Computed values

optB86b-vdW on r2SCAN geometries gives Pd migration by the vacancy mechanism in VN (P-6m2) (on N's site, paired with a vacancy of N, rich limits set by the pure elements or spontaneous vacancies, ignoring other compounds) (remark: the same calculation in r2SCAN missed its lab check; an upper bound; diffusion in real samples may be far faster) a V-rich activation energy for diffusion via equilibrium vacancies of 3.41 eV and a N-rich activation energy for diffusion via equilibrium vacancies of 6.14 eV.